DFT results

At the PBE+D2 level, Al2NP (P-6m2) shows a volume per atom of 19.0 Å^3/atom.